Calculated properties

| Formula | Space group | Case | Functional | Remark | Result |
|---|---|---|---|---|---|
| hexagonal La2O3 | P-3m1 | Sn on La's site, net spin 1 μB at charge 0 and 0 μB at charge -1 | HSE06 hybrid DFT | one charge is never the lowest (negative U) | charge-state transition level (0/-) referenced to the VBM 2.64 eV; charge-state transition level (0/-) under the CBM 2.60 eV |
| reaction in which H2SO5 oxidizes the Si-Si bond of the silicon model cluster SiH(SiH3)(OH)-SiH3 in water | - | +3 explicit H2O, [preassociated etchant] = 1 M, stepwise oxidation | ωB97M-V/SMD//B3LYP-D4 | this method missed its lab check | Gibbs free energy of the reactant complex relative to the separated reactants at 25 °C 17.0 kJ/mol; activation free energy ΔG‡ from the isolated reactants to TS1 at 25 °C (H transfer with formation of the Si-O bond) 67.8 kJ/mol; free energy ΔG of the reaction intermediate referenced to infinitely separated reactants (adduct, 25 °C) 39.4 kJ/mol; G(product complex) − G(separated reactants) at 25 °C -518.3 kJ/mol |
| adsorbed AlHCl2 on the Al/Cu-terminated (001) facet of the η2 phase of CuAl (lattice parameters a > c > b) | - | - | detailed balance with unit sticking on RPBE//rev-vdW-DF2 | the same calculation in rev-vdW-DF2 missed its lab check on binding energies | log10 k_des (s⁻¹) at 200 °C 3.8; log10 k_des (s⁻¹) at 300 °C 6.1; log10 k_des (s⁻¹) at 400 °C 7.6 |
| fluorinated monoclinic ZrO2(-111) surface at a F coverage of 18.0 nm⁻² | - | ligand transfer F* + AlCl(CH3)2 → CH3* + AlFCl(CH3), which hands CH3 to a top Zr atom (originally bonded to 5 F and 3 O; already with 1 CH3 in place of as many F), 1.33 nm² slab cell | r²SCAN+rVV10 | not checked against measurements; the starting surface has a lower form; the surface is metastable, as it has a lower form | E_ads of the reactant prior to reaction (more negative = stronger binding) -1.49 eV; ΔE_r from isolated reactants to desorbed products 0.77 eV |
| wurtzite-type GaN with calcium substituted on 8.33% and zirconium on 8.33% of the cation sites | - | (0001) film with ε_xx = ε_yy = 0% in the film plane, one Ga40Ca4Zr4N48 SQS supercell, all dipoles reversed together via the layered hexagonal structure | r2SCAN meta-GGA | not checked against measurements | ferroelectric switching barrier 431.5 meV per formula unit; energy of the switched state referenced to the as-built state, dopants staying on the same sites 13.1 meV per formula unit; P_sp (half the switching charge along c) 122.7 μC/cm2 |
| Mn at the coincidence interface of Rh(111) with two sheets of graphene | - | one solute atom per 0.81 nm², matched at 13:16 surface cells, rotated by 13.9°, graphene strained by -1.6% and -1.6% | r²SCAN+rVV10 | not checked against measurements; an idealized interface, with no sites tried inside the graphene | solute binding energy at the most stable site relative to a substitutional site in bulk Rh, negative if bound -0.27 eV |
| α-As2Te3 | C2/m | Ti on As's site, on the 4i site with 6 Te neighbours at a mean 2.87 Å, with the pure elements as reservoirs | r²SCAN+rVV10 with HSE06 band edges | not checked against measurements | formation energy with the Fermi level at midgap -2.16 eV; stable charge state q at midgap E_F 1 e |
| a single Si adatom on monolayer 1T-SnS2 | - | - | HSE06+D3(BJ)//r²SCAN+rVV10 | not checked against measurements | adatom adsorption energy, E_ads = E(slab+atom) − E(slab) − E(atom) -2.628 eV |
| bare molybdenum (110) substrate | - | band of the rock of CH3 bonded to C (4 modes per cell) at the reacting site after the step Ru(dmbd)(CO)3 → Ru(dmbd)(CO)2* + CO* (dmbd = 2,3-dimethylbutadiene), 1.1 nm² per periodic cell | DFT (PBEsol) | not checked against measurements; the product may have lower forms | IR intensity per cell with the field normal to the surface 13 km/mol |
| reaction in which H2O2 oxidizes the Si-Si bond of the silicon model cluster Si(SiH3)F2-SiH3 in water | - | no further explicit waters, etchant at 1 mol/L, one-step oxidation | ωB97M-V/C-PCM//B3LYP-D4 | this method missed its lab check; a closed shell was kept, though an open one is lower; probably too high, as this functional overestimates saddles with a long O-O bond | transition-state Gibbs free energy relative to separated reactants, formation of 2 Si-O bonds with Si-Si and O-O cleavage and H transfer at 25 °C 138.4 kJ/mol |
| one Zr adatom on pristine θ-TaN(0001) with Ta termination | - | - | rev-vdW-DF2 | the same calculation in r2SCAN+rVV10 missed its lab check on barriers | hopping barrier along the easiest diffusion direction 0.197 eV |
| a-InGaZnO4 cooled at a rate of 3 × 10¹² K/s | - | O atom (bonded to 1 In, 1 Ga and 1 Zn at 1.83 to 2.14 Å), melt-quench model no. 6, without defects | LAK on r²SCAN geometries | such values missed their lab check; a learned potential made the glass | ¹⁷O quadrupole coupling C_Q (eQV_zz/h) 3.87 MHz |